Computed values

Crystal, Space group, Case, Method, Remark, Result
Sr4ZnTl, "P4/mmm, no. 123", -, r²SCAN+SOC, -, volume 39 Å³/atom
VCrNi8, P4/m, "+2.4% biaxial strain in the (001) plane, other dimensions held", r2SCAN meta-GGA, -, mean distance to the nearest neighbour 2.480 Å; shortest distance from Cr to its first shell of neighbours 2.471 Å; longest distance from Cr to its first shell of neighbours 2.538 Å
RbK5P2, "P3m1, no. 156", +1.5% biaxial strain parallel to (0001), GGA-PBEsol, -, calculated band gap 0.2 eV
Rb6OTe2, "P-3m1, no. 164", -, GGA-PBEsol, doubtful, hole mass (harmonic mean over directions) 1.232 m_e